{"compound": "amorphous In2O3", "system": "O atom (bonded to 3 In; 3.04 Å from the defect) at an O vacancy with one H 3.8 Å away (charge -1; as H on metal; the missing O was bonded to 3 In; the metals nearest to the vacant site are In at 1.8 Å, In at 1.9 Å, In at 2.2 Å, In at 3.5 Å and In at 3.5 Å)", "method": "LAK on r2SCAN geometries", "remark": "such values missed their lab check; a learned potential made the glass; it may ionize in a larger cell; metals trap two of the electrons, and in HSE06 such forms are almost never as stable as charge +1", "¹⁷O quadrupole coupling constant (C_Q) [MHz]": 4.74}